Simulation summary

[r2SCAN] Pa2AmO7 (R-3m): energy above hull = 21 meV/atom, cohesive energy = 7.10 eV/atom, density = 10.1 g/cm³, formation energy with spin-orbit coupling = -3.664 eV/atom
[r2SCAN] SrCaTi2O6 (Pmc21): field gradient Vzz (Sr) = -4.30 ×10²¹ V/m², field gradient's asymmetry (Sr) = 0.80, quadrupole coupling size (Sr) = 31.7 MHz, highest NQR line (Sr) = 5.00 MHz, field gradient Vzz (Ca) = -1.30 ×10²¹ V/m², field gradient's asymmetry (Ca) = 0.28
[r2SCAN+rVV10] Cs2PtTe2 (Immm): mean Bader basin volume (Cs) = 38.5 Å³, mean Bader basin volume (Pt) = 28.5 Å³, mean Bader basin volume (Te) = 40.9 Å³
[r2SCAN+U] Ca2FeTa2O8 (C2/c): mean spins with what they induce (Fe) = 4 μB
[r2SCAN+U] NiSnF6 (R-3): formation energy = -2.59 eV/atom
[r2SCAN+rVV10] Ba3AuBi3 (Imm2): colour CIELAB (L*) = 72, colour CIELAB (a*) = 2, colour CIELAB (b*) = 1, colour CIELAB (C*) = 2
[r2SCAN] BaCu8As4 (I4/m): quadrupole coupling size (As) = 29.1 MHz, highest NQR line (As) = 14.9 MHz
[r2SCAN+rVV10] CsRuH2Cl8 (C2/m): electrons per atom (filled shells, Cs 5p) = 6.0, band centre from the valence band top (filled shells, Cs 5p) = -6.26 eV, electrons per atom (filled shells, Ru 4d) = 6.0, band centre from the valence band top (filled shells, Ru 4d) = -3.69 eV, electrons per atom (filled shells, H 1s) = 0.4, band centre from the valence band top (filled shells, H 1s) = -5.36 eV
[r2SCAN] Mo3Ir5 (Amm2): mean Bader charge (Mo) = 0.96 e, mean Bader charge (Ir) = -0.57 e
[r2SCAN] Na2HPO3 (P21/c): elastic constant (C44) = 26.0 GPa, elastic constant (C55) = 26.2 GPa, elastic constant (C66) = 18.9 GPa, elastic constant (C15) = 0.5 GPa, elastic constant (C25) = -1.2 GPa, elastic constant (C35) = -2.0 GPa
[r2SCAN] RhCu2Zn4 (Cmmm): shear modulus = 42.9 GPa, Young's modulus = 116 GPa, Poisson ratio = 0.35, density = 8.34 g/cm³, hydrostatic bulk modulus = 127 GPa, universal anisotropy index = 1.7
[r2SCAN] Sc2NiRhAl4 (Amm2): unscreened plasma energy of free electrons = 3.98 eV, least unscreened plasma energy over polarisations = 3.18 eV, lowest plasmon = 15.81 eV, plasmonic quality −ε1/ε2 at 633 nm = 0.13, sunlight absorbed by an opaque piece = 42 %, daylight through a 10 nm film = 28 %